crystal, symmetry, functional, remark, result, expt.
Al2 Ge1 S1, No. 122, DFT (r2SCAN), -, phonon cut-off frequency ν_max 428 cm⁻¹; highest long-wavelength LO phonon frequency ω_LO 428 cm⁻¹; average phonon frequency 246 cm⁻¹; θ_D (from mean phonon frequency) 471 K; largest phonon band gap 28 cm⁻¹; energy of zero-point lattice vibrations 45.7 meV per atom, -
P1 Sb1 Zr2, No. 194, DFT (r2SCAN), -, phonon cut-off frequency ν_max 379 cm⁻¹; average phonon frequency 200 cm⁻¹; θ_D (from mean phonon frequency) 385 K; largest phonon band gap 113 cm⁻¹; energy of zero-point lattice vibrations 37.3 meV per atom; c_V(298 K) 0.272 J/g·K, -
Ca1 Mg6 O8 Zn1, No. 123, DFT (r2SCAN), -, phonon cut-off frequency ν_max 718 cm⁻¹; highest long-wavelength LO phonon frequency ω_LO 716 cm⁻¹; average phonon frequency 356 cm⁻¹; θ_D (from mean phonon frequency) 683 K; largest phonon band gap 18 cm⁻¹; energy of zero-point lattice vibrations 66.3 meV per atom, -
magnesium carbonate, No. 150, DFT (r2SCAN), -, phonon cut-off frequency ν_max 1603 cm⁻¹; highest long-wavelength LO phonon frequency ω_LO 1603 cm⁻¹; average phonon frequency 595 cm⁻¹; θ_D (from mean phonon frequency) 1141 K; largest phonon band gap 319 cm⁻¹; energy of zero-point lattice vibrations 110.6 meV per atom, "MgCO3 (R-3c): Debye temperature 746.8 K (single crystal, 298 K, from elastic constants, Hill average from single-crystal elastic constants, ultrasonic pulse)"
Bi1 In1 Se2, No. 12, r2SCAN+rVV10, "has imaginary modes; may be too low, without LO-TO splitting", phonon cut-off frequency ν_max 214 cm⁻¹, -
Ca(H2PO4)2·H2O, No. 2, r2SCAN+rVV10, -, phonon cut-off frequency ν_max 3583 cm⁻¹; highest long-wavelength LO phonon frequency ω_LO 3583 cm⁻¹; average phonon frequency 872 cm⁻¹; θ_D (from mean phonon frequency) 1674 K; largest phonon band gap 1123 cm⁻¹; energy of zero-point lattice vibrations 162.3 meV per atom, -
Cr3Si, Pm-3n, DFT (r2SCAN), -, phonon cut-off frequency ν_max 417 cm⁻¹; average phonon frequency 287 cm⁻¹; θ_D (from mean phonon frequency) 550 K; largest phonon band gap 34 cm⁻¹; energy of zero-point lattice vibrations 53.4 meV per atom; c_V(298 K) 0.460 J/g·K, "Cr3Si (Pm-3n): Debye temperature 439 K (film, from parallel-resistor fit to resistivity curve, Bloch-Grüneisen resistivity fit)"
Al2 As3 Ga1, No. 9, DFT (r2SCAN), -, phonon cut-off frequency ν_max 386 cm⁻¹; highest long-wavelength LO phonon frequency ω_LO 386 cm⁻¹; average phonon frequency 221 cm⁻¹; θ_D (from mean phonon frequency) 423 K; largest phonon band gap 75 cm⁻¹; energy of zero-point lattice vibrations 41.0 meV per atom, -